The V(S)⁰ defect (site 1 of 2) in NbMo3S2Se6 in P3m1 (36-atom simulation cell) was studied in rev-vdW-DF2, where its mean density of states in a window of roughly ±0.4 eV centred on E_F equals 0.314 states/eV per atom. Within r2SCAN+D3(BJ)-ATM, Y3PtAu2In3 intermetallic in P31m is found to have a mean density of states in a window of roughly ±0.4 eV centred on E_F of 0.472 states/eV per atom. A neutral Ge-on-Bi antisite (5-fold site) in Ba2GeBi5 in I4mm (32-atom cell) was studied in LDA (remark: doubtful: the cells may differ in a second way, such as a distortion that only some of them made, so their differences needn't come from the stated change), where its mean density of states in a window of roughly ±0.4 eV centred on E_F equals 0.486 states/eV per atom. The V(W)⁰ defect (8-fold site) in TaW2Mo4 intermetallic in I4mm (35-atom simulation cell) was studied in GGA-PBEsol, where its mean density of states in a window of roughly ±0.4 eV centred on E_F equals 0.597 states/eV per atom. ordered Sc3AsSe0.5S1.5 in C2 was studied in r²SCAN, where its mean density of states in a window of roughly ±0.4 eV centred on E_F equals 0.443 states/eV per atom, its G_H equals 59.90 GPa, its aggregate Young's modulus Y (VRH) equals 148.7 GPa, its mixing energy relative to Sc3AsSe2 and Sc3AsS2 in the Immm structure equals 1.946 meV atom⁻¹, its Poisson's ratio (Voigt–Reuss–Hill average) equals 0.241 and its polycrystalline longitudinal sound velocity equals 6.385 km s⁻¹. Pt3ZnSb2 (platinum zinc antimonide) in Cmcm was studied in BLYP, where its mean density of states in a window of roughly ±0.4 eV centred on E_F equals 0.388 states/eV per atom. Within r²SCAN, the La(Al)⁰ defect in MgLa2Al intermetallic in P4/mmm (32-atom simulation cell) is found to have a mean density of states in a window of roughly ±0.4 eV centred on E_F of 0.826 states/eV per atom. Within LDA, Rh5Sn intermetallic in Cmmm is found to have a mean density of states in a window of roughly ±0.4 eV centred on E_F of 1.197 states/eV per atom.